Calculated properties

| formula | symmetry | method | lowest optical phonon at the zone centre (negative if imaginary) [cm⁻¹] |
|---|---|---|---|
| Ge1 Zr2 | P4/nmm, tetragonal | HSE06 hybrid DFT | 114.4 |